Computed values

Within HSE, MgFe2F6 (Pnnm, orthorhombic) is found to have a computed Eg^dir of 3.84 eV.